r2SCAN+D3(BJ)-ATM run on MgCd₃S₄ (space group P4̄3m, cubic) finished: static dielectric constant ε0 = 8.1
PBEsol run on KBa2InBr6 (space group R3) finished: static dielectric constant ε0 = 8.0
r2SCAN run on Ca₂MgS₃ (space group Immm, orthorhombic) finished: static dielectric constant ε0 = 20.8
PBEsol run on Y₂C₃N₆ (space group C2/m, monoclinic), under biaxial strain of -2.4% in the (001) plane finished: static dielectric constant ε0 = 11.0
PBEsol run on Al2ScGaN4 (space group R3m) finished: static dielectric constant ε0 = 32.1
PBEsol run on KRbGa₂F₆ (space group P1, triclinic) finished: static dielectric constant ε0 = 6.5
PBEsol run on BaCaIn₂Al₂Te₈ (space group P422, tetragonal), -3% biaxial strain in (001), no Poisson relaxation (remark: doubtful) finished: static dielectric constant ε0 = 14.0
PBEsol run on Mg₂SnPbS₂Se₂ (space group Cm, monoclinic), uniaxial ε_[001] = +2%, ε⊥ = 0 (remark: doubtful) finished: static dielectric constant ε0 = 52.7